Within r2SCAN meta-GGA, NaLi₃Sn₂ (P6₃/mmc) is found to have a density ρ of 3.52 g/cc, a cohesion energy of 2.37 eV per atom and a DOS at the Fermi level of 0.252 per eV per atom.

SiOF₂ (Cmcm) was studied in r²SCAN+rVV10, where its density ρ equals 2.66 g/cc and its cohesion energy equals 5.65 eV per atom.

Cu3Zr5Te12 (P2/m) was studied in r2SCAN meta-GGA, where its current spin polarisation (positive for majority spin) equals 0.0 %, its ωp,min over all directions equals 0.74 eV, its ħω_p (largest principal component) equals 1.98 eV, its ρ0λ equals 97.2 10⁻¹⁶ Ω m², its ρλ along the best axis equals 44.5 10⁻¹⁶ Ω m² and its (ρλ)_max (worst axis) equals 282.4 10⁻¹⁶ Ω m².

CsLi₂P (Pmmn) was studied in r2SCAN meta-GGA, where its magnetic moment equals 0.00 μB per atom.

Within r²SCAN+D4, LuSCl (Pbcn) is found to have a density ρ of 4.54 g/cc.

Within linear response in PBEsol, scandium monotelluride (ScTe) (P4/nmm) is found to have a λe-ph of 0.43.

Within G₀W₀@r²SCAN (with r²SCAN's spin-orbit coupling added), dirubidium disulfide (Rb₂S₂) (Immm) is found to have a theoretical Eg^dir (G0W0+SOC) of 4.41 eV and a theoretical energy of the minimum direct gap above Eg in G₀W₀ with SO coupling of 0.23 eV.

NaLiZnBr₄ (Pna2₁) was studied in r²SCAN, of the electrons alone, at long wavelengths, where its Δn equals 0.020 and its real part of the refractive index equals 1.682.

Th₃CSb (Cmcm) was studied in r2SCAN meta-GGA, where its atomic volume equals 26.2 Å^3/atom.

KLiBi2 (P4/mmm) was studied in DFT (PBEsol), where its e-ph-limited resistivity at room temperature, minimised over current direction equals 19.72 μΩ·cm, its resistivity anisotropy ρ_max/ρ_min equals 12.66, its phonon-limited electrical resistivity at 77 K from the Ziman formula equals 6.79 μΩ·cm, its temperature coefficient of the phonon-limited resistivity at room temperature equals 0.337 % per K, its τ_Drude(300 K) equals 3.6 fs and its ħω_p (PBEsol) equals 6.94 eV.

LuFeB₄ (Cmmm) was studied in PBEsol, at 300 K with vibrations, where its atomic volume at room temperature with phonon contributions (PBEsol) equals 8.93 Å^3/atom.

CoAs2O6 (P-31m) was studied in r2SCAN meta-GGA, where its density ρ equals 5.70 g/cc, its energy above the lowest-energy combination of other phases equals -38 meV per atom and its cohesion energy equals 4.37 eV per atom.

Experiment gives CaHfO3 (Pnma) a formation enthalpy of -3.755 eV/atom (298 K). Within HSE06 hybrid DFT, CaHfO3 (R3c) is found to have a formation energy of -3.45 eV per atom.

AgZnAl (Pnma) was studied in PBEsol, quasi-harmonic to first order, where its average linear thermal expansion coefficient at room temperature (PBEsol) equals 21.5 ×10⁻⁶ K⁻¹, its PBEsol Grüneisen parameter γ at room temperature equals 2.40 and its (∂P/∂T)_V at room temperature from PBEsol equals 6.13 MPa/K.

TaNBr (Pmmn) was studied in r²SCAN+rVV10, where its minimum principal-axis plasma energy ħω_p,min equals 0.29 eV, its solar absorption efficiency of a flat surface equals 57 %, its −ε1/ε2 at 633 nm equals 0.00 and its reflectivity R(λ = 633 nm) equals 46 %.

Experimentally, NbS3 (P-1) has a density of 4.143 g/cm³ (distorted ZrSe3 type). NbS3-I (P-1) was studied in r²SCAN+rVV10, where its density ρ equals 4.08 g/cc, its energy above the lowest-energy combination of other phases equals 27 meV per atom and its cohesion energy equals 4.95 eV per atom.

Within r2SCAN meta-GGA, BiTaOF₆ (P2₁) is found to have a magnetic moment of 0.00 μB per atom.

IrBe2Al (Fm-3m) was studied in r2SCAN meta-GGA, where its formation energy equals -0.43 eV per atom.

Within r2SCAN meta-GGA, LiCuSb (R-3m) is found to have a magnetic moment of 0.00 μB per atom.

Within r²SCAN+U, Na3FeF6 (R3) is found to have a density ρ of 3.09 g/cc and an energy above the lowest-energy combination of other phases of 9 meV per atom.

Bi2TaO5F (Pca21) was studied in HSE06 hybrid DFT, where its theoretical smallest direct gap equals 3.96 eV and its theoretical band gap including spin-orbit coupling equals 3.37 eV.

SrHgTi2O6 (P42/nmc) was studied in r2SCAN meta-GGA, where its magnetic moment equals 0.00 μB per atom.

Sr₄As₂BrCl (P2/m) was studied in r²SCAN+rVV10, where its maximum Brillouin figure of merit n⁷p²/(ρv) equals 785.2 10⁻⁹ m² s/kg, its pressure coefficient of the mean refractive index equals 26.68 10⁻³ per GPa, its max. stress optical coefficient (SOC) equals 13.14 per TPa and its largest longitudinal-mode acousto-optic figure of merit equals 45.7 10⁻¹⁵ s³/kg.

Within DFT (PBEsol), CaCoSi (P4/nmm) is found to have a λ⟨ω²⟩ of 212 meV² and a logarithmically averaged phonon energy ħω_log of 16.8 meV.